Computed values

| Formula | Symmetry | Functional | m<sub>h</sub>* (harmonic average over directions) [m₀] | Shear modulus (VRH average) [GPa] | E<sub>Hill</sub> [GPa] | Elastic stiffness constant C<sub>11</sub> [GPa] | Elastic stiffness constant C<sub>12</sub> [GPa] |
|---|---|---|---|---|---|---|---|
| trigonal InGa<sub>5</sub>P<sub>6</sub> | #157 | PBEsol | 0.242 | 47.79 | 119.9 | 150.6 | 53.13 |